Calculated properties

Within transition-state theory on ωB97M-V//r2SCAN+rVV10 with a CCSD(T) cluster correction, the reaction PH3(g) → PH2* + H* (dissociative adsorption; PH2 goes to the Si atom and H to the Ge atom) at the two atoms of one dimer (bare Si and bare Ge) on otherwise hydrogen-terminated Si(001) 2x1 surface (2.36 nm² surface cell) (remark: r2SCAN+rVV10 missed its lab check on barriers) is found to have a log10 of the rate of crossing the barrier in s⁻¹ (from the gas at 1 Torr, per free site, 400 °C) of 3.8, a log10 of the rate of crossing the barrier in s⁻¹ (from the gas at 1 Torr, per free site, 600 °C) of 3.5, a log10 of the rate of crossing the barrier in s⁻¹ (from the gas at 1 Torr, per free site, 800 °C) of 3.3, a log10 of the rate of crossing the barrier in s⁻¹ (from the gas at 1 Torr, per free site, 1000 °C) of 3.3, a log10 of the rate constant of crossing the barrier in s⁻¹ (from the adsorbed state, 400 °C) of 6.5 and a log10 of the rate constant of crossing the barrier in s⁻¹ (from the adsorbed state, 600 °C) of 7.9.
Mg at the Zn position adjacent to a vacancy on the Ga sublattice in IGZO (space group P2/m, monoclinic) (host with row-type Ga–Zn order, defect in charge state q = -3) was studied in r2SCAN (remark: such values missed their lab check), where its initial-state O 1s binding-energy shift from the perfect crystal (one atom 3.4 Å from the defect's centre, the lower in value of 2 sorts there) equals -1.90 eV and its initial-state O 1s binding-energy shift from the perfect crystal (one atom 3.4 Å from the defect's centre, the higher in value of 2 sorts there) equals -1.24 eV.
Zn(Me-amd) adsorbed on Cu(111) (Me-amd: N,N'-dimethylacetamidinate) was studied in RPBE//rev-vdW-DF2 (remark: the same calculation in rev-vdW-DF2 missed its lab check), where its formation energy (against Zn(s), CH4(g), NH3(g) and H2(g)) equals 5.56 eV.
An O atom (bonded to 1 In, 1 Ga and 2 Zn; 3.67 Å from the defect) at interstitial H (charge -1; as a hydroxyl; nearest metals In at 2.6 Å, In at 2.6 Å, Zn at 2.7 Å, In at 2.8 Å and In at 2.8 Å) in non-crystalline In–Ga–Zn oxide with [In]:[Ga]:[Zn] = 4:1:1 was studied in HSE06 on r2SCAN geometries (remark: such values missed their lab check; a learned potential made the glass; metals trap two of the electrons, and in HSE06 such forms are almost never as stable as charge +1), where its quadrupole coupling C_Q of ¹⁷O equals -3.20 MHz.
Within RPBE + Boltzmann transport, Pd2In3 (space group P-3m1) (remark: the same calculation in r2SCAN missed its lab check) is found to have a phonon-limited resistivity at 373 K (along a) of 14.4 μΩ cm, a phonon-limited resistivity at 373 K (along c) of 22.8 μΩ cm and a phonon-limited resistivity at 373 K (averaged over directions) of 16.4 μΩ cm.
Within r2SCAN-D4//ωB97X-D3(BJ), the gas-phase DI channel e⁻ + BiCl₂ → 2e⁻ + BiCl⁺ + Cl (remark: not checked against measurements) is found to have a thermochemical threshold energy at 0 K of 11.07 eV.
The reaction [C4H7O2]* + Ru(tmm)(CO)3 → [C4H7O2]Ru(tmm)(CO)2* + CO (Ru(tmm)(CO)3 = tricarbonyl(trimethylenemethane)ruthenium) at a full inhibitor layer of butanoic acid (bound by nPrCOOH + NH2* → C4H7O2* + NH3; 4.3 per nm²), less one molecule per cell, on NH₂/NH-terminated amorphous Si₃N₄ (4.3 NH₂/nm², 4.3 NH/nm²) (1.16 nm² supercell, gas pressure 10 Pa) was studied in transition-state theory on HSE06-D3(BJ)//r2SCAN+rVV10 (remark: not checked against measurements; an unconfirmed saddle; its edge-sharing tetrahedra may be unusually reactive; one patch of a glass that a learned potential made; the slab has a lower form; with estimated vibrations), where its Arrhenius activation energy of the reaction from the adsorbed state (250 °C) equals 2.22 eV, its log10 of the rate constant of the reaction from the adsorbed state in s⁻¹ (250 °C) equals -7.9, its log10 of the reverse rate constant in s⁻¹ (250 °C) equals 9.7 and its log10 of the reaction probability per collision (250 °C) equals -20.7.
Within r2SCAN on r2SCAN+rVV10 geometries, an F atom (in F5Mo; bonded to Mo; one of 3 alike) of reacted MoF6 (split into F5MoO (with O from the slab, on Ti) and F (on Ti)) on hydroxylated (001) face of anatase-phase TiO₂ bearing 4.7 terminal OH groups per square nanometer (coverage = 0.78/nm2) (remark: the real surface's full reconstruction is left out; other products may be lower) is found to have a Bader charge of F (ground state) of -0.56 e and a range of the initial-state F 1s shifts over the like atoms (highest less lowest) of 0.24 eV.